Simulation summary

compound; system; theory; remark; specific resistance added to the clean boundary's [fΩ m²]; specific resistance [fΩ m²]; mean electron reflection probability (incident from the (1 -4 0) grain) [%]; mean electron reflection probability (incident from the (-10 -2 7) grain) [%]; Landauer conductance per area [×10¹⁵ S/m²]
interstitial C atom at the 48.9° asymmetric Σ51 grain boundary (1 -4 0)/(-10 -2 7) of bcc Mo; site ranked 64 of 123 by stability with a machine-learned interatomic potential (1 = most stable), 0.81 solute atoms/nm²; LAK + Landauer transport; the same calculation in r2SCAN missed its lab check on pure metals' clean boundaries; 0.056; 1.12; 57.7; 55.7; 0.5055